Computed values

a free-standing (101) film of 6 cation layers cut from tetragonal (P42/nmc) HfO2, indexed on a 3.6 × 3.6 × 5.2 Å cell, bare, doped with 1 La for Hf and 1 F for O per 45 Å² cell, dopants in the outermost cation layer; r2SCAN+rVV10 (remark: not checked against measurements; the doped film is only metastable); nearest La–F separation: 3.58 angstrom; average bond vector change in regions remote from the dopants: 0.01 angstrom